[r2SCAN] BaSrPb2Zn2N4 (No. 38): orientationally averaged effective hole mass (harmonic average) = 0.285 m_e
[r2SCAN-L] CsRbSn2O3 (No. 166), [1-100], [0001] shear strain component = +1.2%: orientationally averaged effective hole mass (harmonic average) = 0.278 m_e, strain energy per atom = 0.254 meV per atom, stress in shear = 0.179 GPa
[r2SCAN+D3(BJ)] C12H10As2Te2 (No. 1): orientationally averaged effective hole mass (harmonic average) = 0.854 m_e
[LDA] Li2SnO3 (No. 36): orientationally averaged effective hole mass (harmonic average) = 1.265 m_e
[r2SCAN+D3(BJ)] OCl2 (No. 141), at 0.5 GPa (remark: doubtful): orientationally averaged effective hole mass (harmonic average) = 2.040 m_e
[PBEsol] KNbO3 (No. 38), [001], [100] shear strain component = +4.5% (remark: doubtful): orientationally averaged effective hole mass (harmonic average) = 1.576 m_e
[LAK] BaTiSe3 (No. 156), using the BaTiS3 cell parameters: orientationally averaged effective hole mass (harmonic average) = 0.929 m_e
[r2SCAN+D3(BJ)] Ge8H19AlCl2N2 (P21): orientationally averaged effective hole mass (harmonic average) = 2.260 m_e
[PBEsol] Al3B4N7 (No. 160), -0.5% [11-20] uniaxial strain: orientationally averaged effective hole mass (harmonic average) = 0.962 m_e, strain energy per atom = 0.276 meV per atom, uniaxial stress (+ tensile, − compressive) = -2.077 GPa
[r2SCAN+D3(BJ)] delta-VPO5, +2% [001] uniaxial strain: orientationally averaged effective hole mass (harmonic average) = 4.913 m_e
[PBEsol] Mg4ZnCdS6 (No. 5): orientationally averaged effective hole mass (harmonic average) = 0.482 m_e, median ħω of optical transitions = 5.772 eV
[PBEsol] chalcopyrite MgGeAs2, (100) biaxial strain, ε∥ = +2.4%, ε⊥ = 0: orientationally averaged effective hole mass (harmonic average) = 0.103 m_e, strain energy per atom = 10.23 meV per atom, mean in-plane normal stress in the tension-positive convention = 2.688 GPa
[r2SCAN] Zn3Se2Te (No. 119), +3% [100] uniaxial strain: orientationally averaged effective hole mass (harmonic average) = 0.269 m_e, median ħω of optical transitions = 5.422 eV, strain energy per atom = 4.873 meV per atom, uniaxial stress (+ tensile, − compressive) = 2.116 GPa
[r2SCAN] CaZn5O6 (P3m1): orientationally averaged effective hole mass (harmonic average) = 0.956 m_e
[GLLB-SC] OII-HfO2, (001)-plane biaxial strain: -1.5%: orientationally averaged effective hole mass (harmonic average) = 1.044 m_e
[LDA] Pb3STe2 (No. 71) (remark: doubtful): orientationally averaged effective hole mass (harmonic average) = 0.112 m_e
[WC] SrMgO4 (C2), +1.5% biaxial strain in the (100) plane: orientationally averaged effective hole mass (harmonic average) = 1.820 m_e
[PBEsol] MgCs2SiTeSe3 (No. 8): orientationally averaged effective hole mass (harmonic average) = 0.556 m_e, median ħω of optical transitions = 5.487 eV, Voigt–Reuss–Hill shear modulus = 10.05 GPa, Young's modulus (Voigt–Reuss–Hill average) = 25.84 GPa, νH = 0.286
[rVV10] C6H8N2O2 (No. 14), at 8 GPa: orientationally averaged effective hole mass (harmonic average) = 1.883 m_e
[rVV10] PbSnS2 (No. 38): orientationally averaged effective hole mass (harmonic average) = 0.228 m_e
[PBEsol] InF3 (No. 167), using the IrF3 cell parameters (remark: doubtful): orientationally averaged effective hole mass (harmonic average) = 1.943 m_e
[r2SCAN+D3(BJ)] C8H10 (P21/c), at 4 GPa (remark: doubtful): orientationally averaged effective hole mass (harmonic average) = 3.306 m_e
[HLE17] Ba2AgSbO6 (No. 87): orientationally averaged effective hole mass (harmonic average) = 2.538 m_e
[MGGAC] SnSSe (No. 46) (remark: doubtful): orientationally averaged effective hole mass (harmonic average) = 0.858 m_e